Simulation summary

α-Al2O3 (R-3c), defect pair of a Cu interstitial defect and C substituting for O, lowest formation energy configuration for each q; DD-r2SCAN (remark: not checked against measurements); lowest principal value of the force dipole tensor at defect charge q = -1, Fermi level at the top of the valence band (positive when it dilates the crystal): 28.7 eV; intermediate principal value of the elastic dipole tensor (positive = expansive) for charge state -1, Fermi level at the VBM: 29.9 eV; largest elastic dipole eigenvalue at charge -1, Fermi energy at the valence-band maximum (positive if the lattice expands): 33.4 eV
monoclinic ZrO2 (P21/c), Si on Zr's site next to Y on Zr's site, in its lowest form at each charge; r²SCAN (remark: not checked against measurements); lowest principal value of the force dipole tensor at defect charge q = -1, Fermi level at the top of the valence band (positive when it dilates the crystal): 4.9 eV; intermediate principal value of the elastic dipole tensor (positive = expansive) for charge state -1, Fermi level at the VBM: 10.8 eV; largest elastic dipole eigenvalue at charge -1, Fermi energy at the valence-band maximum (positive if the lattice expands): 19.1 eV